Calculated properties

| Crystal | Space group | System | Theory | Mean outward shift of the defect site's first shell of neighbours [Å] | Largest shift of a host atom [Å] |
|---|---|---|---|---|---|
| Sr2AuSb | Fm-3m | neutral Au vacancy, 32-atom cell | DFT (r2SCAN) | 0.054 | 0.055 |
| Ga5AlAsSb5 | Pm | neutral point defect Al(Ga) (site 1 of 5), supercell size: 24 atoms | DFT (r2SCAN) | 0.006 | 0.014 |
| WRu5Al4 | P4/mmm | neutral point defect Ru(W), supercell size: 40 atoms | DFT (r2SCAN) | 0.016 | 0.025 |
| ZrTi2VN4 | F222 | neutral point defect Vac(Ti) (site 1 of 2), supercell size: 32 atoms | DFT (r2SCAN) | 0.107 | 0.151 |